Calculated properties

r²SCAN gives the Co3Ga2 (105) surface (P4/mmm) a work function of 4.71 eV.
r²SCAN predicts that Zr4PdCd (P4/mmm) has a bulk modulus of 110 GPa.
r²SCAN predicts that Nb4SiTe4 (Pbam) has a rigidity modulus of 13 GPa and an elastic modulus of 31 GPa.
RPBE gives the spinel magnesium ferrite (100) surface an energy of oxygen adsorption with the revised Perdew–Burke–Ernzerhof (RPBE) functional of 1.91 eV, an energy of chlorine adsorption with the revised Perdew–Burke–Ernzerhof (RPBE) functional of -0.31 eV and a DFT-RPBE ΔΔE_ads(O − Cl) of 2.22 eV.
r2SCAN+rVV10 predicts that YTe2 (P4/nmm) (remark: with spin-orbit coupling) has an energy above the lowest-energy combination of other phases of 41 meV/atom.
r²SCAN gives NaNi6Ge4 (P-6m2) a ΔHf of -0.26 eV per atom.
r²SCAN gives the K6PdGe2 (0001) surface (R-3m) a work function of 1.84 eV.
RPBE against the same mixture relaxed again gives Ba2Ga2O5 (Pbca) (compare: mixture) an energy above the competing-phase mixture (RPBE) of 45 meV/atom.
r2SCAN+rVV10 gives Mg3TeSe2 (Cc) a ΔHf of -1.30 eV per atom.
r²SCAN gives a dilute Cu solute in Fe3Co4Ge2 (P-3m1) a solution energy of Cu relative to its pure element of 0.50 eV, a Cu dissolution enthalpy under solute-saturated conditions of 0.50 eV, a relaxation volume of the Cu solute of 1.9 Å³ and a change in heat of solution ΔH_sol on going from the elemental reference to saturation of 0.00 eV.
r²SCAN gives ordered Rb0.5K0.5Cl (R-3m) a volume per atom of 33.6 Å3/atom.
r²SCAN gives the Y2HfCu4Ge4 (011) surface (Immm) (remark: on (011), with the saddle 0.01 eV below the gas) a ΔE‡_diss from NH3(g) (r²SCAN) of 0.00 eV.